Computed values

According to r2SCAN with HSE06 band edges, the α-FeSi₂/AlGaSb₂(001) interface (remark: this method failed a lab check: a barrier's change between two contacts on one III–V crystal; this method failed a lab check: a barrier's change between two nitrides or other such compounds on Si or Ge) has an n-type Schottky barrier height of 0.45 eV and a p-type Schottky barrier height of 0.40 eV.

According to r2SCAN+rVV10 with HSE06 band edges, the orthorhombic Rb₂PtS₂(001)/tetragonal TeO₂(100) heterojunction has a valence band offset ΔEv (positive if lower in the substrate) of 2.06 eV and a conduction band offset ΔEc (positive if lower in the substrate) of 0.35 eV.

At the r2SCAN with HSE06 band edges level, the CaAg/ZnO(0001) interface (remark: this method failed its lab check) shows an n-type Schottky barrier height of -0.27 eV and a p-type Schottky barrier height of 2.77 eV.

At the r2SCAN+rVV10 level, Pt₃Sn(111) on a calcite-structured CaCO₃(101̄4) substrate shows a film–substrate separation of 2.46 Å.

At the DFT-r2SCAN level, the V₂B₃/CdSe(0001) interface shows an interface energy per unit area of 1.87 J/m².

At the r2SCAN+rVV10 level, Fd-3m TiW(110) [bcc (110)] on I-42d MgGeP2(110) shows a closest atomic contact across the interface of 2.39 Å and an interface dipole Δ of 0.21 eV.

According to r2SCAN+rVV10, P4/mmm NbRu(111) on P42/mnm CoGa3(111) has a work of interfacial separation of 4.37 J/m², a closest atomic contact across the interface of 2.47 Å and a contact potential difference Φ(film) − Φ(substrate) of 0.11 eV.

At the HSE06+SOC level, the Hg₀.₆₈₇₅Cd₀.₃₁₂₅S₀.₈₁₂₅Se₀.₁₈₇₅/ZnS₀.₃₇₅Te₀.₆₂₅ interface (substrate: CdS(001)) shows a conduction band offset ΔEc (positive if lower in the first layer) of 1.715 eV, a valence band offset ΔEv (positive if lower in the second layer) of -0.542 eV, a calculated Eg(first layer) of 0.697 eV and a calculated Eg(second layer) of 1.870 eV.